Calculated properties

Co (#194), self-supporting film (orientation (0001), thickness 0.79 nm), number of atomic layers: 4, T: 300 K, transport axis: [11-20] by r²SCAN on rescaled PBEsol geometries (remark: not checked against measurements; a lower magnetic state may have been missed) → G_ball/W (ΔEF = -0.2 eV) 10.8 G₀/nm, G_ball/W (ΔEF = -0.1 eV) 10.8 G₀/nm, G_ball/W (ΔEF = +0.1 eV) 10.7 G₀/nm, G_ball/W (ΔEF = +0.2 eV) 11.2 G₀/nm
In-Ga-Zn oxide (amorphous, 1:1:2 metal atomic ratio), Ga atom (bonded to 4 O; 2.42 Å from the defect) at interstitial H (charge -1; as H on metal; nearest metals Ga at 1.6 Å, Ga at 2.4 Å, In at 2.4 Å, Zn at 2.5 Å and Zn at 3.2 Å) by r²SCAN (remark: such values missed their lab check; a learned potential made the glass; usually not the lowest form at this charge) → nuclear quadrupole coupling constant C_Q of ⁷¹Ga -15.0 MHz, quadrupolar asymmetry parameter ηQ 0.59
gaseous MoMeF4, name: tetrafluoro(methyl)molybdenum by binary-encounter-Bethe (BEB) theory on Hartree-Fock orbitals with an ωB97M-V threshold (remark: not checked against measurements; Hartree-Fock's electronic state may differ from DFT's) → peak electron-impact TICS 9.77 Å², electron energy at the ionization cross section maximum 111 eV
the gas-phase reaction SbHMe2 → SbMe2 + H by PBE0-D3(BJ) → initial-state Sb-H bond length for the ligand that is lost 1.716 Å, Wiberg-Mayer bond order to the leaving group (total) 0.96, k_rel (relaxed force constant) of the bond undergoing dissociation 219 N/m, Bader charge of the leaving ligand in the reactant -0.35 e, electronic dissociation energy to unrelaxed fragments 285 kJ/mol
scission of surface-bound CCHCCHC into surface-bound CCHC and CHC on Ru(0001) predosed with O to 9.8 atoms/nm², 1.02 nm² of surface per periodic cell by optB88-vdW//rev-vdW-DF2 (remark: the same calculation in rev-vdW-DF2 missed its lab check on clean surfaces' barriers; the layer rearranges into a higher form than its reference, and a lower one may exist; no saddle was found on the path) → forward barrier on the proposed reaction coordinate, measured from the adsorbed reactant 1.77 eV, energy at the proposed path's maximum minus that of the non-interacting adsorbed products 1.10 eV, change in peak energy of the proposed reaction pathway from the clean surface, both referenced to the gas phase 2.56 eV
amorphous In-Ga-Zn oxide (In:Ga:Zn = 5:1:6), In atom (bonded to 5 O; to 6 O without the defect; 3.32 Å from the defect) at interstitial H (charge -1; as H on metal; nearest metals In at 1.8 Å, Zn at 2.2 Å, Zn at 2.5 Å, Zn at 3.2 Å and In at 3.3 Å) by r²SCAN (remark: such values missed their lab check, which had only other elements; a learned potential made the glass; usually not the lowest form at this charge) → ¹¹⁵In C_Q 315 MHz, quadrupolar asymmetry parameter ηQ 0.32
the reaction Al(MeCp)I2* → AlI2* + (MeCp)* on Al/Sc-terminated Al3Sc(111) by rev-vdW-DF2 → breaking Al-C bond distance at the TS 2.21 Å, rigid-slab imaginary frequency at the first-order saddle point, given as a positive number 32 1/cm, transition-state net Bader charge of the adsorbate -0.91 e, ZPE correction to Ea,fwd -0.01 eV
bare W(110), reaction Mo(cht)(CO)3 → Mo(cht)(CO)3* (between the inhibitors; Mo(cht)(CO)3 = tricarbonyl(cycloheptatriene)molybdenum) at a full inhibitor layer of bis(dimethylamino)dimethylsilane (bound by SiMe2(NMe2)2 → SiC4H12N* + C2H6N*; 1.3 per nm²), 1.48 nm² cell by rev-vdW-DF2//r²SCAN+rVV10 (remark: not checked against measurements; the inhibitors move aside, over an unknown barrier) → energy change of reaction from isolated reactants to adsorbed products -2.31 eV
Mo adatom at a close-packed step on Mo(110) with Sn at alternate step-edge sites by transition-state theory on PBEsol with r²SCAN+rVV10's prefactor (remark: the same calculation in r2SCAN+rVV10 missed its lab check on barriers; the adatom is metastable, as it's lower once it enters or rearranges the surface; the added element's arrangement is assumed) → intralayer hop rate per path on the terrace, 25 °C 170 s⁻¹, intralayer hop rate per path on the terrace, 100 °C 18000 s⁻¹, intralayer hop rate per path on the terrace, 250 °C 3.7e+06 s⁻¹, intralayer hop rate per path on the terrace, 400 °C 7e+07 s⁻¹
organosilicate glass (SiCOH) with two methyl groups to three Si (modelled as Si27C18O45H54), one CO2 molecule by rev-vdW-DF2 on r²SCAN+rVV10 geometries (remark: not checked against measurements; the glass is a bond-switching model) → solution energy E_sol at the lowest-energy site (gas-phase reference, negative = bound, median over 5 simulation cells) -0.28 eV
H_i in low-density a-InGaZnO4 (ρ = 5.53 g/cm³) by HSE06 (remark: a learned potential made the glass; probably too shallow; leaves out levels buried in the valence band) → site-to-site standard deviation of the filled Kohn-Sham H level, q = -1 0.21 eV
the reaction Ru(EtCp)2(g) + SiH3N(CH3)2(g) → RuSi(s) + 2 cyclo[C(CHCH3)CHCHCHCH](g) + CH3NCH2(g) + 3 H2(g) by ωB97M-V with measured sublimation enthalpies and rev-vdW-DF2's formation energy of the solid (remark: this method missed its lab check) → reaction enthalpy ΔH at T = 298 K 2.61 eV
SiO2(101) (α-cristobalite, 4.9 single silanols/nm²), band of the antisymmetric Ru-C stretch of CH bonded to two C and Ru (one mode per cell) at the reacting site after the step O-H* + RuCp2 → O-Ru(C5H5)* + CpH, cell covering 1.6 square nanometres by PBEsol (remark: not checked against measurements; the product may have lower forms; rough, from few k-points) → infrared band strength per cell, summed over the two in-plane axes 6.6 km/mol
bare Cu(111), surface Cu atom (bonded to 9 Cu, and to Si of the adsorbate; level with the adsorbate-free surface's top heavy atom; one of 3 alike) beside reacted SiBr4 (split into Br3Si (on Cu) and Br (on Cu)), coverage 1.14 per nm² by r²SCAN ΔSCF on r²SCAN+rVV10 geometries (remark: its lab check passed, but had no case like this; other products may be lower) → Cu 2p3/2 binding energy (referenced to the Fermi level, calibrated to one measured line) 932.95 eV, copper 2p3/2 core-electron binding energy shift (ΔCEBE) from the same level in the substrate 0.14 eV, initial-state contribution to the Cu 2p3/2 core-level shift relative to the substrate peak 0.10 eV, final-state contribution to the Cu 2p3/2 core-level shift relative to the substrate peak 0.04 eV
cubic rocksalt (B1) AlN with 50% lutetium substitution on the cation sublattice, zero pressure, one Al24Lu24N48 SQS by PBEsol (remark: the same calculation in r2SCAN+rVV10 missed its lab check) → ΔE relative to wurtzite 97.2 meV per formula unit
third intermediate in the aqueous cleavage of the Si-N bond of Si(NH2)3-N(SiH3)2 (a cluster model of silicon nitride) by HF with H3PO4, 3 further explicit waters, etchant at 1 mol/L, its parts already together, associative path; at this point: adduct by B3LYP-D4/C-PCM → Si-N bond distance (bond to the leaving group) 1.808 Å
Si(111) with one F on each top Si atom, etch step (*Si)2SiF2 + HF(g) → (*Si)SiF3 + *SiH (HF breaking the Si-Si back bond; once the site has reacted with 1 F2), simulation cell with a 1.15 nm² cross-section parallel to the surface by transition-state theory on r²SCAN+rVV10 (remark: this method missed its lab check on barriers; an adsorbed atom starts beneath the surface) → log10 of the reaction rate per free site (s⁻¹) from the gas at 1 Torr and 25 °C -12.9, log10 of the reaction rate per free site (s⁻¹) from the gas at 1 Torr and 250 °C -6.3, log10 of the reaction rate per free site (s⁻¹) from the gas at 1 Torr and 600 °C -2.6, log10(k/s⁻¹) from the adsorbed state at 25 °C -6.7, log10(k/s⁻¹) from the adsorbed state at 250 °C 1.2
dissociation of cyclo[CCCHCHCHCH]* into cyclo[CCCCHCHCH]* and H* on the Si-terminated (112) surface of tetragonal WSi2 by harmonic transition-state theory on rev-vdW-DF2 (remark: this method missed its lab check on barriers; a much lower path may exist) → log10 kf(200 °C) in s⁻¹ -1.0, log10 kf(300 °C) in s⁻¹ 1.4, log10 kf(400 °C) in s⁻¹ 3.0, log10 of the reverse reaction rate per site in s⁻¹ at unit coverages and 300 °C -1.7
gas-phase reaction CrCp2 + HF → CrCpF + CpH by ωB97M-V//PBE0-D3(BJ) (remark: not checked against measurements; unsure, as CCSD(T) disagrees; a ground state's spin is unsure; the products need a change of spin; the barrier from the reactants' complex may be much higher) → one-step enthalpic barrier at 298 K, measured from the isolated reactants 97.8 kJ/mol, activation Gibbs energy ΔG‡ at 298 K and 1 bar for a single step, with separated reactants as the zero of energy 140 kJ/mol, activation Gibbs energy ΔG‡ at 500 K and 1 bar for a single step, with separated reactants as the zero of energy 169 kJ/mol, activation Gibbs energy ΔG‡ at 700 K and 1 bar for a single step, with separated reactants as the zero of energy 197 kJ/mol
Ag (#225), impurity-diffusion jump of one niobium atom into a neighboring silver vacancy, 2.9 Å hop along (0, 0.5, 0.5) in fractional coordinates by RPBE (remark: not checked against measurements; not relaxed in its magnetic state) → migration energy Em 0.70 eV
organosilicate glass (SiCOH) with 25% of its bridges as Si-CH2-Si (Si32C16O48H32 model), reaction Si-O + NH3 → Si-NH2 + H-O of one molecule with one Si-O bond, after reaction at a typical 1.62 Å bond between the Si under attack (4 O neighbors) and the leaving O (2 Si neighbors, bond angle 136°) by r²SCAN+rVV10 (remark: the glass is a bond-switching model) → d(Si–O) between the attacked and leaving atoms 2.22 Å, Si(attacked)–N(molecule) distance 1.71 Å, separation between the incoming molecule's N and the transferred H 3.29 Å, leaving O–transferred H separation 0.98 Å
gas-phase reaction MoOF4 + Si(OH)(OSiH3)3 → Mo(OSi(OSiH3)3)(OH)F4, second reactant: a molecular model of a lone silanol; surface modeled: silica by transition-state theory with Eckart tunneling on ωB97M-V//ωB97X-D3(BJ) (ωB97X-V for some structures) (remark: not checked against measurements) → log10 of the high-pressure-limit rate constant (cm³ molecule⁻¹ s⁻¹) at 100 °C -28.0, log10 of the high-pressure-limit rate constant (cm³ molecule⁻¹ s⁻¹) at 200 °C -25.6, log10 of the high-pressure-limit rate constant (cm³ molecule⁻¹ s⁻¹) at 300 °C -24.0, log10 of the high-pressure-limit rate constant (cm³ molecule⁻¹ s⁻¹) at 400 °C -22.9
free pair of neutral boron and tellurium atoms, lowest-energy state found, with respect to the isolated atoms by scalar-relativistic ωB97M-V (remark: not checked against measurements) → interatomic potential energy U(r) at r = 1 Å 53.07 eV, interatomic potential energy U(r) at r = 1.1 Å 34.14 eV, interatomic potential energy U(r) at r = 1.2 Å 20.99 eV, interatomic potential energy U(r) at r = 1.3 Å 11.85 eV, interatomic potential energy U(r) at r = 1.4 Å 5.645 eV, interatomic potential energy U(r) at r = 1.5 Å 1.560 eV
S substituting for Ni at the coincidence interface of NiAl(110) with O-terminated α-quartz SiO2(0001), most stable site, one solute atom per 1.74 nm², matched at 15:8 surface cells, rotated by 30°, SiO2 strained by 2.9% and 0.8% by r²SCAN (remark: an idealized interface, with no sites tried inside the SiO2; the partner has distorted) → distance from the S solute to the nearest Ni atom 2.14 Å, distance from the S solute to the nearest Al atom 2.37 Å, Bader charge of the S solute -1.30 e, S solute Voronoi volume 18.0 Å3